Q: What does HSE06 on r2SCAN+rVV10 geometries give for wz-AlN:Mg,Ti with 25% Mg and 25% Ti as percentages of all cation sites (stress-free, one quasi-random Al24Mg12Ti12N48 cell, lowest unconstrained path found for polarization reversal in 48 formula units) (remark: not checked against measurements; its saddle is one of uniform reversal)?
A: The switching barrier is 42.0 meV per formula unit.

Q: What does HSE06 on r2SCAN+rVV10 geometries give for polar orthorhombic (Pca21) HfO2 with Sc on 3.12% of the cation sites and F on 1.56% of the anion sites (stress-free, one quasi-random Hf31ScO63F cell, uniform polarization reversal with the polar and spacer layers swapping roles) (remark: not checked against measurements; may be too low, as this method's own top may lie elsewhere; another path to the same state is lower)?
A: The switching barrier is 54.9 meV per formula unit.

Q: What does r²SCAN give for wurtzite Al0.75Sc0.25N with Gd on 8.33% of the cation sites (stress-free, one quasi-random Al32Sc12Gd4N48 cell, lowest unconstrained path found for polarization reversal in 48 formula units) (remark: not checked against measurements)?
A: The switching barrier is 62.9 meV per formula unit.

Q: What does HSE06 on r2SCAN+rVV10 geometries give for wz-Al₀.₇₅Sc₀.₂₅N:Zn,Si with 8.33% Zn and 8.33% Si as percentages of all cation sites (stress-free, one quasi-random Al28Sc12Si4Zn4N48 cell, lowest unconstrained path found for polarization reversal in 48 formula units) (remark: not checked against measurements)?
A: The switching barrier is 67.1 meV per formula unit.

Q: What does GGA-PBEsol give for polar orthorhombic (Pca21) Hf0.5Zr0.5O2 with Al on 6.25% of the cation sites, Ge on 3.12% of the cation sites and compensating vacancies on 1.56% of the O sites (stress-free, one quasi-random Zr15Hf14Al2GeO63 cell, uniform polarization reversal through the tetragonal structure) (remark: not checked against measurements; the tetragonal structure is distorted)?
A: The switching barrier is 52.3 meV per formula unit, the energy of the reversed state relative to the start, with the dopants left in place is 44.3 meV per formula unit and the spontaneous polarization (half the charge switched along c) is 40.7 μC/cm².

Task: estimate the HSE06 on r2SCAN+rVV10 geometries result for Gd-substituted polar orthorhombic Hf₀.₅Zr₀.₅O₂ with Gd on 6.25% of cation sites and 1.56% of the O sites vacant to compensate it ((001) film at +1% biaxial strain, one quasi-random Hf15Zr15Gd2O63 cell, uniform polarization reversal with the polar and spacer layers swapping roles) (remark: not checked against measurements; may be too low, as this method's own top may lie elsewhere).
Answer: switching barrier 21.5 meV per formula unit

Task: estimate the GGA-PBEsol result for orthorhombic Pca2_1 Hf₀.₅Zr₀.₅O₂ with Al and Ti on 12.5% and 6.25% of the cation sites and compensating V_O on 3.12% of the O sites (stress-free, one quasi-random Hf13Zr13Al4Ti2O62 cell, uniform polarization reversal with the polar and spacer layers swapping roles) (remark: not checked against measurements; a more distorted form of the stress-free polar phase is lower).
Answer: switching barrier 30.0 meV per formula unit, energy of the reversed state relative to the start, with the dopants left in place -0.7 meV per formula unit and spontaneous polarization (half the charge switched along c) 40.4 μC/cm²

Task: estimate the DFT-LDA result for the polar Pca2₁ phase of ZrO₂ with 25 cat.% Ti (stress-free, one quasi-random Zr24Ti8O64 cell, uniform polarization reversal with oxygen crossing the cation planes, through Pbcm) (remark: not checked against measurements).
Answer: switching barrier 87.5 meV per formula unit, energy of the reversed state relative to the start, with the dopants left in place -1.4 meV per formula unit and spontaneous polarization (half the charge switched along c) 67.9 μC/cm²

Q: What does DFT-LDA give for wurtzite AlN with 16.7% B on the cation sublattice ((0001) film at +3% biaxial strain, one quasi-random Al40B8N48 cell, uniform polarization reversal through the layered hexagonal structure) (remark: not checked against measurements)?
A: The switching barrier is 246.7 meV per formula unit and the energy of the reversed state relative to the start, with the dopants left in place is 0.8 meV per formula unit.

Task: estimate the DFT-LDA result for Gd-substituted polar orthorhombic Hf₀.₅Zr₀.₅O₂ with Gd on 6.25% of cation sites and 1.56% of the O sites vacant to compensate it (stress-free, one quasi-random Hf15Zr15Gd2O63 cell, uniform polarization reversal with oxygen crossing the cation planes, through Pbcm) (remark: not checked against measurements).
Answer: switching barrier 142.1 meV per formula unit, energy of the reversed state relative to the start, with the dopants left in place 3.4 meV per formula unit and spontaneous polarization (half the charge switched along c) 66.1 μC/cm²

Task: estimate the GGA-PBEsol result for orthorhombic Pca2_1 Hf₀.₅Zr₀.₅O₂ with Al and Y on 6.25% and 6.25% of the cation sites and compensating V_O on 3.12% of the O sites (stress-free, one quasi-random Hf14Zr14Al2Y2O62 cell, lowest unconstrained path found for polarization reversal in 32 formula units) (remark: not checked against measurements).
Answer: switching barrier 48.5 meV per formula unit

Task: estimate the GGA-PBEsol result for Sr-substituted polar orthorhombic HfO₂ with Sr on 3.12% of cation sites and 1.56% of the O sites vacant to compensate it ((001) film at 0% biaxial strain, one quasi-random Hf31SrO63 cell, uniform polarization reversal through the tetragonal structure) (remark: not checked against measurements; the tetragonal structure is distorted).
Answer: switching barrier 70.9 meV per formula unit, energy of the reversed state relative to the start, with the dopants left in place 26.2 meV per formula unit and spontaneous polarization (half the charge switched along c) 49.6 μC/cm²

Task: estimate the r²SCAN result for Nb-substituted orthorhombic Pca2_1 Hf₀.₅Zr₀.₅O₂ (Nb on 12.5% of cation sites) compensated by vacancies on 3.12% of cation sites (stress-free, one quasi-random Zr14Hf13Nb4O64 cell, uniform polarization reversal with oxygen crossing the cation planes, through Pbcm) (remark: not checked against measurements).
Answer: switching barrier 158.6 meV per formula unit, energy of the reversed state relative to the start, with the dopants left in place 1.5 meV per formula unit and spontaneous polarization (half the charge switched along c) 69.4 μC/cm²

Task: estimate the r2SCAN+rVV10 result for wz-AlN with B on 8.33% of all cation sites, added plane by plane to adjacent (0001) layers (stress-free, Al44B4N48 cell, lowest unconstrained path found for polarization reversal in 48 formula units) (remark: not checked against measurements).
Answer: switching barrier 88.1 meV per formula unit

Q: What does r²SCAN give for polar orthorhombic (Pca21) Hf0.5Zr0.5O2 with Gd on 3.12% of the cation sites and Ta on 3.12% of the cation sites (stress-free, one quasi-random Hf15Zr15GdTaO64 cell, uniform polarization reversal through the tetragonal structure) (remark: not checked against measurements)?
A: The switching barrier is 56.0 meV per formula unit, the energy of the reversed state relative to the start, with the dopants left in place is -1.6 meV per formula unit and the spontaneous polarization (half the charge switched along c) is 51.4 μC/cm².

Task: estimate the DFT-LDA result for wurtzite AlN with 8.33% Gd on the cation sublattice ((0001) film at 0% biaxial strain, one quasi-random Al44Gd4N48 cell, uniform polarization reversal through the layered hexagonal structure) (remark: not checked against measurements).
Answer: switching barrier 392.9 meV per formula unit and energy of the reversed state relative to the start, with the dopants left in place 0.6 meV per formula unit

Q: What does DFT-LDA give for wz-AlN with In on 25% of all cation sites, added plane by plane to adjacent (0001) layers (stress-free, Al36In12N48 cell, uniform polarization reversal through the layered hexagonal structure) (remark: not checked against measurements)?
A: The switching barrier is 354.3 meV per formula unit, the energy of the reversed state relative to the start, with the dopants left in place is 0.3 meV per formula unit and the spontaneous polarization (half the charge switched along c) is 134.1 μC/cm².

Task: estimate the HSE06 on r2SCAN+rVV10 geometries result for polar orthorhombic (Pca21) ZrO₂ with Gd on 12.5% of the cation sites and Nb on 12.5% of the cation sites (stress-free, one quasi-random Zr24Gd4Nb4O64 cell, uniform polarization reversal with oxygen crossing the cation planes, through Pbcm) (remark: not checked against measurements).
Answer: switching barrier 138.2 meV per formula unit

Task: estimate the HSE06 on r2SCAN+rVV10 geometries result for ZrO₂ (polar orthorhombic, No. 29) doped with Ga on 3.12% of cation sites and F on 1.56% of anion sites (stress-free, one quasi-random Zr31GaO63F cell, lowest unconstrained path found for polarization reversal in 32 formula units) (remark: not checked against measurements).
Answer: switching barrier 32.7 meV per formula unit

Task: estimate the HSE06 on r2SCAN+rVV10 geometries result for ZrO₂, polar orthorhombic Pca21 structure, O sublattice 1.56% vacant with no charge compensation (stress-free, Zr32O63 cell, uniform polarization reversal with oxygen crossing the cation planes, through Pbcm) (remark: not checked against measurements).
Answer: switching barrier 155.8 meV per formula unit

Q: What does r2SCAN+rVV10 give for wurtzite GaN with 33.3% Dy on the cation sublattice (stress-free, one quasi-random Ga32Dy16N48 cell, uniform polarization reversal through the layered hexagonal structure) (remark: not checked against measurements)?
A: The switching barrier is 263.8 meV per formula unit, the energy of the reversed state relative to the start, with the dopants left in place is 1.0 meV per formula unit and the spontaneous polarization (half the charge switched along c) is 107.7 μC/cm².

Q: What does DFT-LDA give for wz-AlN:La (8.33 at.% of cations) with La in unbroken [0001] columns (stress-free, Al44La4N48 cell, uniform polarization reversal through the layered hexagonal structure) (remark: not checked against measurements)?
A: The switching barrier is 263.1 meV per formula unit, the energy of the reversed state relative to the start, with the dopants left in place is 0.0 meV per formula unit and the spontaneous polarization (half the charge switched along c) is 131.0 μC/cm².

Task: estimate the DFT-LDA result for wurtzite Al₀.₇₅Sc₀.₂₅N with 16.7% Ga on the cation sublattice (stress-free, one quasi-random Al28Sc12Ga8N48 cell, lowest unconstrained path found for polarization reversal in 48 formula units) (remark: not checked against measurements).
Answer: switching barrier 79.8 meV per formula unit

Task: estimate the r²SCAN result for wz-AlN:Ca,Si with 8.33% Ca and 8.33% Si as percentages of all cation sites ((0001) film at +3% biaxial strain, one quasi-random Al40Ca4Si4N48 cell, uniform polarization reversal through the layered hexagonal structure) (remark: not checked against measurements).
Answer: switching barrier 262.5 meV per formula unit, energy of the reversed state relative to the start, with the dopants left in place 3.0 meV per formula unit and spontaneous polarization (half the charge switched along c) 118.8 μC/cm²